DFT (r2SCAN) run on hexagonal Ca2AuAl3 in P63/mmc, #194 finished: average net Bader charge per Ca atom = 1.30 e, average net Bader charge per Au atom = -2.70 e, average net Bader charge per Al atom = 0.03 e
DFT (r2SCAN) run on monoclinic SrPd3As2 in C2/m, #12 finished: average net Bader charge per Sr atom = 1.42 e, average net Bader charge per Pd atom = -0.25 e, average net Bader charge per As atom = -0.34 e